Calculated properties

At the HSE06 level, a metal–insulator–metal stack of a-HfO₂ between W(110) electrodes, with 6.2 more O atoms per nm² (remark: one small model of the interface) shows a number of Bader electrons gained by the electrode per interface area of -8.08 per nm².

According to LAK, an amorphous HfO₂ layer between Ru(0001) electrodes (remark: one small model of the interface) has a number of Bader electrons gained by the electrode per interface area of -0.34 per nm².

At the r2SCAN level, a stack of amorphous ZrO2 between TiN(001) electrodes (remark: one small model of the interface) shows a number of Bader electrons gained by the electrode per interface area of -1.22 per nm².

According to HSE06, a stack of monoclinic HfO2(001) between TaN(001) electrodes (remark: one small model of the interface) has a number of Bader electrons gained by the electrode per interface area of -1.43 per nm².

According to LAK, a stack of amorphous Al2O3 between Mo(110) electrodes (remark: one small model of the interface) has a number of Bader electrons gained by the electrode per interface area of -2.28 per nm².

According to LAK, a stack of amorphous Al2O3 between Pt(111) electrodes (remark: one small model of the interface; run without spin) has a number of Bader electrons gained by the electrode per interface area of 0.89 per nm².

According to PBEsol, a stack of monoclinic HfO2(010) between Mo(110) electrodes with 5.6 more O per nm² (remark: one small model of the interface) has a number of Bader electrons gained by the electrode per interface area of -6.84 per nm².

At the r2SCAN level, amorphous SiO₂ sandwiched between TiN(001) electrodes, with extra oxygen at an areal density of 1.7 atoms/nm² (remark: one small model of the interface) shows a number of Bader electrons gained by the electrode per interface area of -2.21 per nm².

At the PBEsol level, a TiN(001)/a-HfO₂/TiN(001) sandwich structure (remark: one small model of the interface) shows a number of Bader electrons gained by the electrode per interface area of -0.62 per nm².